Simulation summary

short-circuited Ru(0001)/ZrO₂(111)/Ru(0001) capacitor with a polar Pca2_1 film, 6 cation planes thick, hcp Ru strained to fit the film, abrupt single-domain model, polarization counted from cubic fluorite, with 1/2 O removed for each outermost cation at its top interface, polarized toward the top interface by r2SCAN+rVV10 (remark: not checked against measurements; includes any change in the interface's reconstruction) → uncorrected ΔE_red (stoichiometric → reduced interface, vs. O₂ at 0 K) 3.81 eV per O removed